Calculated properties

Within harmonic transition-state theory on r2SCAN+rVV10//rev-vdW-DF2, the step in which adsorbed RhH(PF3)2 and adsorbed H react to give adsorbed Rh(PF3)2 and adsorbed H2 on Rh(111) (remark: the same calculation in rev-vdW-DF2 missed its lab check on barriers; a bond is so stretched that an adsorbate may be little more than its pieces; a ligand is bound by another atom than usual; the barrier may be far too high, as the path may not begin at the reactant's lowest pose; no saddle was found on the path; the slab's lower magnetic state isn't used) is found to have a log10 k_fwd (s⁻¹ per site, unit coverages) at 200 °C of 1.7, a log10 k_fwd (s⁻¹ per site, unit coverages) at 300 °C of 4.6 and a log10 k_fwd (s⁻¹ per site, unit coverages) at 400 °C of 6.6. Al(CH3)F2* dissociation into AlF2* and CH3* on Mo(110) was studied in harmonic transition-state theory on r2SCAN+rVV10//rev-vdW-DF2 (remark: the same calculation in rev-vdW-DF2 missed its lab check on barriers; no saddle, as the path falls straight to the products), where its log10 of the rate constant of the forward reaction in s⁻¹ at 200 °C equals 12.0, its log10 of the rate constant of the forward reaction in s⁻¹ at 300 °C equals 11.9, its log10 of the rate constant of the forward reaction in s⁻¹ at 400 °C equals 11.9, its base-10 logarithm of the per-site reverse rate constant in s⁻¹ at 300 °C and unit coverages equals 9.4 and its log10 of the fraction of gas-phase collisions with the surface that lead to reaction at 300 °C equals 0.0.